Calculated properties

orthorhombic Mg3PbSe2Te2 (No. 42) by HISS -> computed band-gap energy 2.11 eV
cubic V6GePb (No. 200), 6 GPa by LDA -> computed band-gap energy 0.00 eV
tetragonal Ni7SiAs2 (No. 139) by PBEsol+DMFT -> computed band-gap energy 0.00 eV
KBiSSe (Cm) by HSE06 -> computed band-gap energy 1.93 eV